WC predicts that Zr2WVO8 in Cmmm has a net magnetic moment of 0.25 μB/atom.
GGA-PBE gives B2 PtMn in Pm-3m (remark: not the ground state) a net magnetic moment of 2.24 μB/atom.
GGA-PBE predicts that SnMnCaO4 in Imma (+3% strain along the [100] axis, no transverse cell relaxation) has a net magnetic moment of 0.71 μB/atom.
GGA-PBE gives TiKS2 in R-3m a net magnetic moment of 0.24 μB/atom.